Computed values

Compound; Symmetry; Case; Theory; Remark; Result
BaGa(BO3)F2; P63/m; N on O's site; DFT-HSE06; -; "E(3+/2+) - E_VBM 0.38 eV; E_CBM - E(3+/2+) 6.84 eV; E(2+/+) - E_VBM 1.25 eV; E_CBM - E(2+/+) 5.96 eV; E(+/0) - E_VBM 1.36 eV; E_CBM - E(+/0) 5.85 eV"
monoclinic zirconium oxide; -; vacancy–Hf defect pair (v(Zr)–Hf(Zr)); DFT-r2SCAN; "the host may rearrange around Hf_Zr–v_Zr(-1); Hf_Zr–v_Zr can rearrange into a lower defect"; E(−/4−) - E_VBM 1.23 eV
Cu2HgSnTe2Se2; C2; Sn vacancy; DFT-HSE06; further charges may be stable; "E(2+/+) - E_VBM 0.31 eV; E_CBM - E(2+/+) 0.06 eV"
BaPd(SO4)2; C2/m; Cl on O's site, site 4i at 0.36 0 0.03; DFT-HSE06; -; "E(+/−) - E_VBM 2.22 eV; E_CBM - E(+/−) 1.10 eV"
BaSi4O9; P-6c2; interstitial Si; r²SCAN with HSE06 band edges; -; "E(0/−) - E_VBM 4.99 eV; E_CBM - E(0/−) 1.20 eV; E(−/2−) - E_VBM 5.10 eV; E_CBM - E(−/2−) 1.09 eV"
CdGa₄As₄Se; R3m, no. 160; missing Cd atom (v(Cd)); DD-RSH-CAM; further charges may be stable; "E(−/2−) - E_VBM 0.62 eV; E_CBM - E(−/2−) 0.67 eV"
InGaO₃; R3̄, no. 148; In self-interstitial (Inᵢ); r²SCAN with HSE06 band edges; further charges may be stable; "E(3+/2+) - E_VBM 3.27 eV; E_CBM - E(3+/2+) 0.15 eV; E(2+/+) - E_VBM 3.35 eV; E_CBM - E(2+/+) 0.07 eV; E(+/0) - E_VBM 3.40 eV; E_CBM - E(+/0) 0.02 eV"
K₃P₆N₁₁; P4₁32, no. 213; missing N atom (v(N)), Wyckoff position 12d at (0.12, 0.2, 0.45); DFT-HSE06; further charges may be stable; "E(2−/3−) - E_VBM 4.57 eV; E_CBM - E(2−/3−) 0.82 eV"
Y₂(CN₂)₃ (yttrium cyanamide); C2/m, no. 12; interstitial Cu (Cuᵢ); DFT-HSE06; -; "E(2+/+) - E_VBM 0.38 eV; E_CBM - E(2+/+) 3.19 eV; E(+/0) - E_VBM 2.80 eV; E_CBM - E(+/0) 0.77 eV; E(0/−) - E_VBM 3.20 eV; E_CBM - E(0/−) 0.37 eV"
ZrMo2O8; C2/m; interstitial O; DFT-HSE06; -; "E(4+/3+) - E_VBM 0.13 eV; E_CBM - E(4+/3+) 4.29 eV; E(3+/2+) - E_VBM 0.89 eV; E_CBM - E(3+/2+) 3.54 eV; E(2+/+) - E_VBM 1.09 eV; E_CBM - E(2+/+) 3.34 eV"
Al5As3S3; Pmm2; Pr incorporated on the Al sublattice, site 2g at 0 0.35 0.03; r²SCAN with HSE06 band edges; 4f levels left out; "E(+/0) - E_VBM 0.07 eV; E_CBM - E(+/0) 2.23 eV"
Zn₃Te₂Se; Cc, no. 9; Te self-interstitial (Teᵢ); DFT-HSE06; -; "E(2+/0) - E_VBM 0.40 eV; E_CBM - E(2+/0) 1.82 eV"